Computed values

Compound  Space group  Theory  Average DOS within approximately ±0.4 eV of the Fermi level [states/eV per atom]
Sc3Ti2TaN6  C2/m  HSE  0.258